DFT results

Q: What does r2SCAN meta-GGA give for Cs2KInF4 (Cm)?
A: The conduction-band effective mass is 0.75 m0.

Q: What does rVV10 give for In4S3Se3 (Pm)?
A: The conduction-band effective mass is 0.14 m0.

Task: estimate the DFT (PBEsol) result for La4HfTi2O12 (R-3).
Answer: conduction-band effective mass 1.69 m0

Task: estimate the r2SCAN meta-GGA result for CaMo2O6 (C2/m) (remark: doubtful).
Answer: conduction-band effective mass 1.20 m0

Task: estimate the HSE06 hybrid DFT result for MgHg2Se3 (Cm).
Answer: conduction-band effective mass 0.08 m0

Q: What does r2SCAN meta-GGA give for SrCa5SeTe5 (Cm) (remark: doubtful)?
A: The conduction-band effective mass is 0.37 m0.

Q: What does r2SCAN+D3(BJ) give for Hf2PtS3Se3 (Cm) (remark: doubtful)?
A: The conduction-band effective mass is 0.98 m0.

Q: What does r2SCAN meta-GGA give for ZnCdSn2O6 (R3)?
A: The conduction-band effective mass is 0.20 m0.

Q: What does r2SCAN meta-GGA give for Th2NSbO (I-4m2) (remark: doubtful)?
A: The conduction-band effective mass is 0.25 m0.

Q: What does DFT-LDA give for Al4Se5S (Cm)?
A: The conduction-band effective mass is 0.50 m0.

Q: What does HSE06 hybrid DFT give for LaLuAl2O6 (P4/mmm)?
A: The conduction-band effective mass is 0.45 m0.

Task: estimate the DFT-LDA result for a sheet of WMoS2Se2 (Pmc21) (2 layers) (remark: doubtful).
Answer: conduction-band effective mass 0.64 m0